| Crystal | Space group | System | Theory | Remark | Result |
|---|---|---|---|---|---|
| tetragonal YNbO4 | P-4m2, #115 | - | DFT-PBEsol | doubtful | hole effective mass (harmonic mean over directions) 1.374 m0 |
| cubic LaAlO3 | Pm-3m | +1% biaxial strain in the (001) plane | PBE+D3(BJ) | doubtful | hole effective mass (harmonic mean over directions) 0.915 m0 |
| SiO2 | C2 | -3% uniaxial strain along [010] | GLLB-SC | doubtful | hole effective mass (harmonic mean over directions) 5.345 m0 |
| orthorhombic SnTiSi2O8 | Cmmm, #65 | - | DFT-r2SCAN | - | hole effective mass (harmonic mean over directions) 1.501 m0; Voigt–Reuss–Hill shear modulus 150.1 GPa; E_VRH 378.6 GPa |
| NaBiHf2O6 | P4/mmm | - | PBE+U | doubtful | hole effective mass (harmonic mean over directions) 1.669 m0 |
| GeS | - | sheet, -1.2% biaxial strain in its plane | DFT (LDA) | - | hole effective mass (harmonic mean over directions) 0.582 m0 |
| trigonal PbZnS2 | P3m1, #156 | - | mBJ | - | hole effective mass (harmonic mean over directions) 0.746 m0 |
| In2GaAlO6 | P-6m2 | - | vdW-DF-C09 | - | hole effective mass (harmonic mean over directions) 1.803 m0 |